Computed values

## Mn at the Σ7 (321)[-111] symmetric tilt grain boundary in fcc Rh, substituting for Rh, 3.7 solute atoms per nm²
PBEsol + Landauer transport results
remark: the same calculation in r2SCAN missed its lab check on pure metals' clean boundaries; what a magnetic solute adds depends strongly on the functional; may not be converged
solute-induced increase in specific grain boundary resistance: 0.108 fΩ m²
area-specific resistance: 0.614 fΩ m²
1 − T̄ (T̄ = mean electron transmission probability): 58.5 %
area-normalized Landauer conductance: 0.9523 ×10¹⁵ S/m²

## W solute at the (10-13)[1-210] STGB in hcp Ru, replacing Ru, 1.5 solute atoms per nm²
LAK + Landauer transport results
remark: the same calculation in r2SCAN missed its lab check on pure metals' clean boundaries; may not be converged
solute-induced increase in specific grain boundary resistance: 0.041 fΩ m²
area-specific resistance: 0.359 fΩ m²
1 − T̄ (T̄ = mean electron transmission probability): 38.9 %
area-normalized Landauer conductance: 1.083 ×10¹⁵ S/m²

## O at the symmetric Σ3 (111)[1-10] tilt GB in body-centered cubic Mo, interstitial, 2.91 solute atoms/nm²
PBEsol + Landauer transport results
remark: the same calculation in r2SCAN missed its lab check on pure metals' clean boundaries
solute-induced increase in specific grain boundary resistance: -0.011 fΩ m²
area-specific resistance: 0.758 fΩ m²
1 − T̄ (T̄ = mean electron transmission probability): 48.7 %
area-normalized Landauer conductance: 0.6423 ×10¹⁵ S/m²

## C at the Σ3 (111)[1-10] symmetric tilt grain boundary in bcc W, interstitial, 5.75 solute atoms per nm²
r2SCAN + Landauer transport results
remark: this method missed its lab check on pure metals' clean boundaries; the functionals differ widely on the added resistance; may not be converged
solute-induced increase in specific grain boundary resistance: 0.53 fΩ m²
area-specific resistance: 2.00 fΩ m²
1 − T̄ (T̄ = mean electron transmission probability): 62.8 %
area-normalized Landauer conductance: 0.3134 ×10¹⁵ S/m²